We ran PBE+D3(BJ) on monoclinic MoRe3S4Se4 (Pm) and found that its mean distance between the rhenium site and the 6 closest atoms is 2.468 Å.
We ran PBE+D3(BJ) on monoclinic ordered ReS1.5Se0.5 (Pm) and found that its mean distance between the rhenium site and the 6 closest atoms is 2.439 Å.
When monoclinic ordered ReS0.5Se1.5 (Cm) is calculated with rev-vdW-DF2, the mean distance between the rhenium site and the 6 closest atoms is 2.515 Å.
We ran rev-vdW-DF2 on monoclinic ordered ReSe0.75Te1.25 (Pm) and found that its mean distance between the rhenium site and the 6 closest atoms is 2.670 Å.
When SnReS2Se2 (P2/m) is calculated with rev-vdW-DF2, the mean distance between the rhenium site and the 6 closest atoms is 2.438 Å.
When SnReTe4 (P2/m) is calculated with r²SCAN, the mean distance between the rhenium site and the 6 closest atoms is 2.693 Å.